First-principles data

With GGA-PBEsol, we obtain for Se substituting for Te (next to 3 Ca and 3 La) in CaLa3Te4 (space group P63/mmc) (3.12% Se) an electronic DOS in a window of about ±0.4 eV centered on the Fermi energy of 0.594 states/eV per atom.

Calculations on Y3ScO6 (space group Cmc2_1) with HSE yield a computed maximum bandgap in the neighbourhood of the Fermi energy of 5.435 eV and a computed gap between the highest occupied and lowest unoccupied levels of 5.435 eV.

With GGA-PBEsol, we obtain for Ti_Gd in gadolinium nickelate (space group R-3c) (1 in 8) a length of lattice vector a of 5.329 angstrom, a unit-cell edge length c of 12.64 angstrom, a mean distance between the dopant and its 3 nearest neighbours of 1.960 angstrom and a change in average atomic volume of -0.063 %.

With GGA-PBEsol, we obtain for Rb2AuCl (space group R-3m) a lowest q = 0 optical phonon frequency ν_opt (minus sign if imaginary) of 52.11 1/cm.

With SOGGA, we obtain for Ge_C in HfZrCS (space group P-6m2) (1 in 8) (remark: doubtful: it includes the strain energy of another functional's geometry) a substitution energy of 2.64 eV.

With optPBE-vdW, we obtain for Sr2NiGe (space group R3m) an electronic DOS in a window of about ±0.4 eV centered on the Fermi energy of 0.858 states/eV per atom.

With r²SCAN, we obtain for SrLi2AlSe4 (space group I222) a computed band gap of 0.00 eV.

With r²SCAN, we obtain for Co2CuAl3 (space group P4/mmm) (remark: doubtful: the average over energy may be far from the value at the Fermi level itself, and can even change the other way) an electronic DOS in a window of about ±0.4 eV centered on the Fermi energy of 0.374 states/eV per atom.

With TM, we obtain for an ultrathin sheet of ordered Zr0.5Ti0.5I2 (space group Cm) (2 layers) a computed smallest direct gap of 0.334 eV.

With r²SCAN, we obtain for La4PdRh3 (space group Cm) a ΔH_f of -0.81 eV per atom.

With r²SCAN, we obtain for Ca_Y (site 1 of 2) in LaY2Sc3O9 (space group P1) (1 in 4) a net spin magnetisation per cell of 1 Bohr magnetons and a largest on-site spin moment of 0.519 Bohr magnetons.

With GGA-PBEsol, we obtain for the Zr4In2N (110) surface (space group I4_1/amd) (7.8 Å film) a vacuum work function of 3.56 eV.

Calculations on Mo_Nb in Nb3S4 (space group P6_3/m) (1 in 12) with LDA yield an electronic DOS in a window of about ±0.4 eV centered on the Fermi energy of 0.399 states/eV per atom.

With HSE, we obtain for Sb substituting for Se (next to 3 Cu and 1 Ge) in orthorhombic Cu2GeSe3 (space group Imm2) (1 in 15) a substitution energy of 1.76 eV.

Calculations on Ba4CuZn (space group P4/mmm) with HSE (remark: doubtful: it includes the strain energy of another functional's geometry) yield a ΔH_f of -0.04 eV per atom.

Calculations on V_In× (site 2 of 2) in ScIn2GaO6 (space group Cm) (30-atom cell, from the pure elements) with r²SCAN yield a defect formation energy of 8.64 eV.

Calculations on V_In× (site 1 of 2) in FeRh4ZnIn2 (space group P4/mmm) (32-atom cell) with PBEsol+DMFT yield a largest long-lived d-shell local moment in the paramagnetic state of 3.024 Bohr magnetons and a maximum instantaneous local moment of a d shell of 3.147 Bohr magnetons.

Calculations on Rb2KCu3As2 (space group R-3m) with HSE yield a ΔH_f of -0.38 eV per atom.

With GGA-PBEsol, we obtain for Y6AsN2S2 (space group C2/m) a ΔH_f of -1.70 eV per atom.

With r²SCAN, we obtain for the Nb2WCN2 (11-20) surface (space group P-6m2) (4.4 Å film) a γ_surf of 3.03 J/m2.

With HSE, we obtain for the PtPd5Cu6 (010) surface (space group Cmmm) (12.6 Å film) a vacuum work function of 5.09 eV.

Calculations on the Zr2Ni4GaSb (10-10) surface (space group P-3m1) (10.7 Å film) with HSE03+SOC yield a vacuum work function of 3.51 eV.

With GGA-PBEsol, we obtain for Zr_Hf in Hf2GaN (space group R-3m) (1 in 14) a substitution energy of -0.17 eV.

Calculations on the (10-10) surface of Hf3RhCo2Al3 (space group P-62m) (17.8 Å film) with r²SCAN yield an average nearest-neighbour interatomic distance of 2.542 angstrom, a geometric slab thickness excluding atomic radii of 16.55 angstrom and a minimum atomic pair distance r_min of 2.460 angstrom.